Computed values

Calculations on the reaction Hf(NMe2)4 → HfC8H24N4(H)* (in which the surface's O-H bond parts, with what it took from the surface in brackets; Hf(NMe2)4 = tetrakis(dimethylamido)hafnium) at a full inhibitor layer of 1,2-ethanedithiol (bound by ethanedithiol + OH* → C2H5S2* + H2O; 3.3 per nm²) on amorphous HfO2 surface with an OH density of 6.7 nm⁻² (cell footprint 1.19 nm²) with r2SCAN+rVV10 (remark: not checked against measurements; one patch of a glass that a learned potential made) yield a transition-state level, with the zero of energy at the separated reactants of -0.46 eV and an ETS − EIS, with the adsorbed state as initial state (IS) of 0.39 eV.